{"compound": "amorphous InGaZnO₄ with a low mass density of 5.24 g cm⁻³", "system": "O atom (bonded to 2 In and 1 Zn at 1.87 to 2.16 Å), sample 7, generated by quenching, no defect introduced", "method": "r2SCAN with semicore states", "remark": "such values missed their lab check; a learned potential made the glass", "nuclear quadrupole coupling constant C_Q of ¹⁷O [MHz]": 4.52}
{"compound": "amorphous In-Ga-Zn-O (In:Ga:Zn = 4:1:1)", "system": "O atom (of a hydroxyl; neighbours In at 2.12 Å (which has 6 O), In at 2.12 Å (5 O), In at 2.38 Å (6 O); H at 0.978 Å; 0.98 Å from the defect) at interstitial H (charge +1; as a hydroxyl; nearest metals In at 2.3 Å, In at 2.6 Å, Zn at 2.6 Å, In at 2.6 Å and In at 2.8 Å)", "method": "HSE06 on r2SCAN geometries", "remark": "such values missed their lab check; a learned potential made the glass", "nuclear quadrupole coupling constant C_Q of ¹⁷O [MHz]": -4.85, "electric-field-gradient (EFG) asymmetry η": 0.50}
{"compound": "amorphous In-Ga-Zn-O (In:Ga:Zn = 2:1:1)", "system": "O atom (bonded to 3 Ga; 2.74 Å from the defect) at an O vacancy holding two H (charge 0; as two H on metals; the missing O was bonded to 2 Ga and 1 Zn; nearest metals Ga at 1.9 Å, Zn at 1.9 Å, Ga at 2.2 Å, Ga at 2.8 Å and In at 3.6 Å)", "method": "LAK on r2SCAN geometries", "remark": "such values missed their lab check; a learned potential made the glass; includes a lasting rearrangement of the glass", "nuclear quadrupole coupling constant C_Q of ¹⁷O [MHz]": 4.79}
{"compound": "amorphous In-Ga-Zn-O (In:Ga:Zn = 1:1:2)", "system": "O atom (bonded to 1 In and 3 Zn at 1.96 to 2.22 Å), sample 1, generated by quenching, no defect introduced", "method": "HSE06 on r2SCAN geometries", "remark": "such values missed their lab check; a learned potential made the glass", "nuclear quadrupole coupling constant C_Q of ¹⁷O [MHz]": -2.22}
{"compound": "amorphous In-Ga-Zn-O (In:Ga:Zn = 5:1:3)", "system": "O atom (bonded to 4 In; 3.78 Å from the defect) at an O vacancy (charge 0; the missing O was bonded to 3 In and 1 Zn; nearest metals In at 1.7 Å, In at 1.8 Å, In at 2.7 Å, Zn at 2.7 Å and In at 3.6 Å)", "method": "HSE06 on r2SCAN geometries", "remark": "such values missed their lab check; a learned potential made the glass", "nuclear quadrupole coupling constant C_Q of ¹⁷O [MHz]": 4.51}
{"compound": "amorphous In-Ga-Zn oxide (In:Ga:Zn = 3:1:2)", "system": "O atom (bonded to 1 Ga and 3 Zn; 2.96 Å from the defect) at an O vacancy (charge +2; the missing O was bonded to 1 In, 1 Ga and 2 Zn; nearest metals Zn at 2.6 Å, Zn at 2.9 Å, Ga at 3.1 Å, In at 3.1 Å and In at 3.4 Å)", "method": "LAK on r2SCAN geometries", "remark": "such values missed their lab check; a learned potential made the glass; includes a lasting rearrangement of the glass", "nuclear quadrupole coupling constant C_Q of ¹⁷O [MHz]": 3.13}
{"compound": "amorphous In-Ga-Zn-O (In:Ga:Zn = 1:3:2)", "system": "O atom (bonded to 1 In and 2 Ga at 1.84 to 2.13 Å), sample 4, generated by quenching, no defect introduced", "method": "HSE06 on r2SCAN geometries", "remark": "such values missed their lab check; a learned potential made the glass", "nuclear quadrupole coupling constant C_Q of ¹⁷O [MHz]": 5.50}
{"compound": "amorphous In-Zn oxide (In:Zn = 1:3)", "system": "O atom (bonded to 2 In and 2 Zn; 3.19 Å from the defect) at an O vacancy holding one H (charge -1; as H on metal; the missing O was bonded to 1 In and 3 Zn; nearest metals Zn at 1.5 Å, Zn at 2.0 Å, Zn at 2.1 Å, In at 2.1 Å and In at 3.5 Å)", "method": "HSE06 on r2SCAN geometries", "remark": "such values missed their lab check; a learned potential made the glass; it may ionize in a larger cell; metals trap two of the electrons, and in HSE06 such forms are almost never as stable as charge +1", "nuclear quadrupole coupling constant C_Q of ¹⁷O [MHz]": 3.04}
{"compound": "indium zinc oxide (amorphous, 5 In per 1 Zn)", "system": "O atom (bonded to 4 In; 3.04 Å from the defect) at an O vacancy (charge +2; the missing O was bonded to 4 In; nearest metals In at 2.1 Å, In at 2.2 Å, In at 2.4 Å, In at 2.8 Å and In at 3.6 Å)", "method": "LAK on r2SCAN geometries", "remark": "such values missed their lab check; a learned potential made the glass", "nuclear quadrupole coupling constant C_Q of ¹⁷O [MHz]": -2.02}
{"compound": "amorphous In-Ga-Zn-O (In:Ga:Zn = 1:1:4)", "system": "O atom (bonded to 3 Zn; 3.76 Å from the defect) at an O vacancy (charge 0; the missing O was bonded to 1 In, 1 Ga and 2 Zn; nearest metals Ga at 1.6 Å, Zn at 1.7 Å, In at 2.4 Å, Zn at 2.6 Å and Zn at 3.3 Å)", "method": "HSE06 on r2SCAN geometries", "remark": "such values missed their lab check; a learned potential made the glass", "nuclear quadrupole coupling constant C_Q of ¹⁷O [MHz]": -3.95}
{"compound": "indium gallium oxide (amorphous, 1 In per 1 Ga)", "system": "O atom (bonded to 2 In and 1 Ga; 3.50 Å from the defect) at an O vacancy (charge 0; the missing O was bonded to 3 In; nearest metals In at 1.7 Å, In at 1.9 Å, In at 2.6 Å, Ga at 3.4 Å and Ga at 3.5 Å)", "method": "LAK on r2SCAN geometries", "remark": "such values missed their lab check; a learned potential made the glass", "nuclear quadrupole coupling constant C_Q of ¹⁷O [MHz]": 4.01}
{"compound": "amorphous In-Ga-Zn-O (In:Ga:Zn = 2:3:1)", "system": "O atom (bonded to 1 In, 1 Ga and 1 Zn; 2.84 Å from the defect) at interstitial H (charge -1; as H on metal; nearest metals Zn at 1.6 Å, Ga at 1.9 Å, Zn at 2.3 Å, Ga at 2.8 Å and Ga at 3.0 Å)", "method": "HSE06 on r2SCAN geometries", "remark": "such values missed their lab check; a learned potential made the glass; usually not the lowest form at this charge", "nuclear quadrupole coupling constant C_Q of ¹⁷O [MHz]": 4.30}